DFT results

Formula & Case & Theory & Remark & Initial-state O 1s binding-energy shift (relative to its element's mean in the defect-free film) [eV] & Initial-state O 1s binding-energy shift (relative to the same atom without the defect) [eV] \\
\hline
amorphous In-Ga-Zn-O (In:Ga:Zn = 4:1:1) & O atom (bonded to 2 In and 1 Ga; to 3 In and 1 Ga without the defect; 3.33 Å from the defect) at an O vacancy holding one H (charge -1; as H on metal; the missing O was bonded to 3 In and 1 Ga; nearest metals In at 1.6 Å, In at 1.7 Å, In at 2.5 Å, In at 3.3 Å and In at 3.4 Å) & r2SCAN & not checked against measurements; a learned potential made the glass; it may ionize in a larger cell; metals trap two of the electrons, and in HSE06 such forms are almost never as stable as charge +1; without the cell's charged background, about 0.2 eV higher per unit of positive charge; with the core hole its sign may differ & -0.28 & -0.40 \\
a-InGaO (In:Ga = 3:1) & O atom (bonded to 4 In; 2.58 Å from the defect) at interstitial H (charge -1; as a hydroxyl; nearest metals In at 2.5 Å, In at 2.7 Å, In at 2.7 Å, In at 2.7 Å and In at 2.8 Å) & r2SCAN & not checked against measurements; a learned potential made the glass; it may ionize in a larger cell; metals trap two of the electrons, and in HSE06 such forms are almost never as stable as charge +1; without the cell's charged background, about 0.2 eV higher per unit of positive charge; with the core hole its sign may differ & -0.06 & 0.10 \\
a-InZnO (In:Zn = 5:1) & O atom (bonded to 3 In and 1 Zn; 3.17 Å from the defect) at an O vacancy holding one H (charge +1; as H on metal; the missing O was bonded to 3 In; nearest metals In at 2.1 Å, In at 2.3 Å, In at 2.5 Å, In at 3.1 Å and In at 3.2 Å) & r2SCAN & not checked against measurements; a learned potential made the glass; without the cell's charged background, about 0.2 eV higher per unit of positive charge; with the core hole its sign may differ & -0.10 & 0.16 \\
amorphous InGaZnO4 (cooled at 270 K/ps) & O atom (bonded to 2 In and 2 Zn; 2.89 Å from the defect) at interstitial H (charge +1; as a hydroxyl; nearest metals Ga at 2.5 Å, Ga at 2.6 Å, Ga at 2.7 Å, In at 2.8 Å and Zn at 2.8 Å) & r2SCAN & not checked against measurements; a learned potential made the glass; without the cell's charged background, about 0.2 eV higher per unit of positive charge; with the core hole its sign may differ & -0.34 & 0.03 \\
amorphous In-Ga-Zn-O (In:Ga:Zn = 2:3:1) & O atom (bonded to 2 Ga and 1 Zn; to 2 Ga and 2 Zn without the defect; 3.21 Å from the defect) at an O vacancy (charge +2; the missing O was bonded to 1 In, 2 Ga and 1 Zn; nearest metals Ga at 1.9 Å, Ga at 2.2 Å, Zn at 2.3 Å, In at 2.7 Å and Ga at 3.0 Å) & r2SCAN & not checked against measurements; a learned potential made the glass; without the cell's charged background, about 0.2 eV higher per unit of positive charge; with the core hole its sign may differ & 0.46 & -0.26 \\
a-GaZnO (Ga:Zn = 1:5) & O atom (bonded to 4 Zn; 2.73 Å from the defect) at interstitial H (charge +1; as a hydroxyl; nearest metals Zn at 2.4 Å, Zn at 2.6 Å, Zn at 2.6 Å, Zn at 2.6 Å and Zn at 2.7 Å) & r2SCAN & not checked against measurements; a learned potential made the glass; without the cell's charged background, about 0.2 eV higher per unit of positive charge; with the core hole its sign may differ & 0.08 & 0.21 \\
amorphous In-Ga-Zn-O (In:Ga:Zn = 3:1:2) & O atom (bonded to 1 In, 1 Ga and 2 Zn; 2.50 Å from the defect) at an O vacancy holding two H (charge 0; as two H on metals; the missing O was bonded to 1 In, 1 Ga and 2 Zn; nearest metals Zn at 1.9 Å, Ga at 1.9 Å, Zn at 2.2 Å, In at 2.8 Å and Ga at 3.4 Å) & r2SCAN & not checked against measurements; a learned potential made the glass; with the core hole its sign may differ & 0.23 & -0.14 \\
amorphous-phase In$_2$O$_3$ & O atom (bonded to 3 In; 3.10 Å from the defect) at an O vacancy (charge 0; the missing O was bonded to 4 In; nearest metals In at 2.0 Å, In at 2.0 Å, In at 2.4 Å, In at 2.7 Å and In at 4.0 Å) & r2SCAN & not checked against measurements; a learned potential made the glass; it may ionize in a larger cell; with the core hole its sign may differ & -0.33 & 0.24 \\